RPBE + defect scattering theory run on dizirconium silicide (Zr2Si) (I4/mcm) (remark: not checked against measurements) finished: residual resistivity per at.% of excess Si (dilute limit, with Si on Zr's site as the compensating defect) = 30.5 μΩ cm
PBEsol + defect scattering theory run on ditantalum silicide (Ta2Si) (I4/mcm) (remark: not checked against measurements; spin-orbit coupling would change it) finished: residual resistivity per at.% of excess Si (dilute limit, with Si on Ta's site as the compensating defect) = 34.8 μΩ cm
PBEsol + defect scattering theory run on cobalt monosilicide (CoSi) (P213) (remark: not checked against measurements; only the initial slope, as a whole at.% may add far less) finished: residual resistivity per at.% of excess Si (dilute limit, with Co vacancy as the compensating defect) = 246 μΩ cm
RPBE + defect scattering theory run on ScSi (Cmcm) (remark: not checked against measurements; this defect holds the excess only above a site fraction of about 5e-10 at 400 °C) finished: residual resistivity per at.% of excess Si (dilute limit, with off-center Si on Sc's site as the compensating defect) = 40.5 μΩ cm
r2SCAN + defect scattering theory run on NbSi2 (P6222) (remark: not checked against measurements; this defect holds the excess only below a site fraction of about 3e-04 at 400 °C) finished: residual resistivity per at.% of excess Si (dilute limit, with Nb vacancy as the compensating defect) = 113 μΩ cm